Calculated properties

[r2SCAN meta-GGA] AlN (P6₃mc, hexagonal), wurtzite-type, compressed along [2-1-10] with transverse and shear stresses relaxed to zero (remark: past the first instability in r2SCAN): distance between the Al-N neighbours that the load stretches most (at 14% compressive strain) = 1.860 Å